Calculated properties

According to LAK on r²SCAN geometries, a Ga atom (bonded to 6 O; to 4 O without the defect; 3.06 Å from the defect) at interstitial H (charge -1; as a hydroxyl; nearest metals Ga at 2.2 Å, Ga at 2.2 Å, Zn at 2.4 Å, Ga at 2.9 Å and Ga at 3.1 Å) in amorphous ternary oxide containing gallium and zinc in a mole ratio of 2 to 1 (remark: such values missed their lab check; a learned potential made the glass; metals trap two of the electrons) has a quadrupole coupling C_Q of ⁷¹Ga of -16.2 MHz.
At the HSE06 on r²SCAN geometries level, a Ga atom (bonded to 5 O; 2.39 Å from the defect) at interstitial H (charge +1; as a hydroxyl; nearest metals Ga at 2.4 Å, Ga at 2.5 Å, Ga at 2.9 Å, In at 3.0 Å and Ga at 3.1 Å) in amorphous In-Ga oxide (In:Ga = 1:5) (remark: such values missed their lab check; a learned potential made the glass; includes a lasting rearrangement of the glass) shows a quadrupole coupling C_Q of ⁷¹Ga of -21.7 MHz.